First-principles data

With HISS, we obtain for a vacant O site (Va_O) in polar orthorhombic HfO2 (space group Pca21) (on the O site with 4 Hf neighbours at a mean 2.18 Å, net spin 0 μB at charge +2 and 1 μB at charge +1, in a metastable form at charge +1) (remark: this method missed its lab check) an ε(+/2+) − Ev of 4.40 eV and an Ec − ε(+/2+) of 2.57 eV.